DFT results

| Crystal | Space group | Case | Method | Result |
|---|---|---|---|---|
| AsAuCuK₄P | Cm | at a pressure of 2 GPa | r²SCAN | conduction-band effective mass 0.33 mₑ |
| BaIrO₆Si | P312 | sheared by +4.5% between the [0001] and [112̄0] axes | GGA-PBEsol | magnetic moment 0.14 μB/atom |